Dy-doped tetragonal (P42/nmc) ZrO₂ with Dy on 12.5% of cation sites and compensating vacancies on 3.12% of O sites, zero external stress, random alloy modelled by one Zr₂₈Dy₄O₆₂ SQS by r2SCAN+rVV10 -> effective coordination number of dysprosium 7.8, mean bond distance of Dy to its bonded neighbours 2.342 Å, effective coordination number of zirconium 6.7, mean bond distance of Zr to its bonded neighbours 2.155 Å, effective coordination number of oxygen 3.5, mean bond distance of O to its bonded neighbours 2.173 Å
HfO₂ (polar orthorhombic Pca2₁) doped with Dy on 12.5% of the cation sublattice and charge-balanced by vacancies on 3.12% of O sites, zero external stress, random alloy modelled by one Hf₂₈Dy₄O₆₂ SQS by r2SCAN+rVV10 -> effective coordination number of dysprosium 6.8, mean bond distance of Dy to its bonded neighbours 2.296 Å, effective coordination number of hafnium 6.5, mean bond distance of Hf to its bonded neighbours 2.124 Å, effective coordination number of oxygen 3.4, mean bond distance of O to its bonded neighbours 2.137 Å
Dy-substituted Pbca Hf₀.₅Zr₀.₅O₂ (antipolar orthorhombic), Dy/(all cations) = 12.5%, compensating O vacancy site fraction = 3.12%, zero external stress, random alloy modelled by one Hf₁₄Zr₁₄Dy₄O₆₂ SQS by r2SCAN+rVV10 -> effective coordination number of dysprosium 6.7, mean bond distance of Dy to its bonded neighbours 2.295 Å, effective coordination number of hafnium 6.6, mean bond distance of Hf to its bonded neighbours 2.125 Å, effective coordination number of zirconium 6.6, mean bond distance of Zr to its bonded neighbours 2.143 Å
Dy-doped tetragonal (P42/nmc) HfO₂ with Dy on 6.25% of cation sites and compensating vacancies on 1.56% of O sites, zero external stress, random alloy modelled by one Hf₃₀Dy₂O₆₃ SQS by r2SCAN+rVV10 -> effective coordination number of dysprosium 7.8, mean bond distance of Dy to its bonded neighbours 2.323 Å, effective coordination number of hafnium 6.7, mean bond distance of Hf to its bonded neighbours 2.141 Å, effective coordination number of oxygen 3.4, mean bond distance of O to its bonded neighbours 2.151 Å
anatase TiO2 with 2 Dy for Ti and 1 O vacancy in 8 formula units, lowest arrangement found, stress-free, space group P1 by r2SCAN+rVV10 (remark: not checked against measurements; the anatase cell is probably only metastable; the anatase cell is partly reconstructed) -> Dy effective coordination number 6.4, largest Dy displacement magnitude u_max from ideal positions 1.03 Å, largest O displacement magnitude u_max from ideal positions 1.55 Å
dysprosium-doped Hf₀.₅Zr₀.₅O₂, monoclinic P21/c polymorph, 6.25% cation-site substitution, 1.56% of O sites vacant as compensation, zero external stress, random alloy modelled by one Hf₁₅Zr₁₅Dy₂O₆₃ SQS by r2SCAN+rVV10 -> effective coordination number of dysprosium 6.8, mean bond distance of Dy to its bonded neighbours 2.276 Å, effective coordination number of hafnium 6.6, mean bond distance of Hf to its bonded neighbours 2.123 Å, effective coordination number of zirconium 6.6, mean bond distance of Zr to its bonded neighbours 2.138 Å